DFT results

When Ir2CuAl (Fm-3m) is calculated with HSE06 hybrid DFT, the B0 is 251 GPa.

We ran SevenNet-l3i5 (machine-learned potential) on In6SbPTe4 (C2/m) and found that its B0 is 43 GPa.

We ran HSE06 hybrid DFT on Mg2LaAs2 (P-3m1, No. 164) and found that its B0 is 66 GPa.

We ran PET-MAD-S 1.6 (machine-learned potential) on ScGa2AlN4 (R-3m, No. 166) and found that its B0 is 249 GPa.

When Nb4TaMo3 (P4/mmm) is calculated with GGA-PBEsol, the B0 is 222 GPa.

We ran HISS on Sn2CSi5 (P-42m, No. 111) and found that its B0 is 99 GPa.

When Ti2CuAl5 (P4/mmm, No. 123) is calculated with PET-OMAD-S (machine-learned potential), the B0 is 103 GPa.

When TaRuN2 (Pmma, No. 51) is calculated with GGA-PBEsol, the B0 is 345 GPa.

We ran GGA-PBEsol on CsRbLi2Sn2S4 (Cm, No. 8) and found that its B0 is 17 GPa.

When Cu2MgGeSe4 (I-42m, No. 121) is calculated with PET-MAD-S 1.6 (machine-learned potential), the B0 is 59 GPa.

We ran GGA-PBEsol on TaNb5Fe2 (I4/mmm) and found that its B0 is 199 GPa.

We ran GGA-PBEsol on HfSn2GeO8 (Cmm2) and found that its B0 is 207 GPa.

We ran PET-OMat-S (machine-learned potential) on ScRuRhGa (F-43m, No. 216) and found that its B0 is 161 GPa.

When Ca3Al2O6 (I4/mmm) is calculated with MACE-MPA-0 (machine-learned potential), the B0 is 139 GPa.

We ran MACE-MPA-0 (machine-learned potential) on SrIrRhS6 (P312) and found that its B0 is 49 GPa.

We ran GGA-PBEsol on SrGaBS4 (P4/nbm) and found that its B0 is 41 GPa.

We ran rVV10 on Hf3SSe3Te2 (P3m1, No. 156) and found that its B0 is 33 GPa.

When ZnSiPBi (I2_12_12_1, No. 24) is calculated with PET-OMat-S+D3(BJ) (machine-learned potential), the B0 is 62 GPa.

When Sr2Sc (R-3m, No. 166) is calculated with HISS, the B0 is 17 GPa.

When Ag2Al2SeS3 (C2, No. 5) is calculated with GGA-PBEsol, the B0 is 70 GPa.

When TiTaNbC3 (P-3m1) is calculated with GGA-PBEsol, the B0 is 308 GPa.

We ran GGA-PBEsol on Cu4Si (Im-3m, No. 229) and found that its B0 is 111 GPa.

When TaTi3C4 (Pm-3m, No. 221) is calculated with GGA-PBEsol, the B0 is 290 GPa.

We ran MACE-MPA-0 (machine-learned potential) on ordered Mg0.5Zn0.5Se (R3m, No. 160) and found that its B0 is 51 GPa.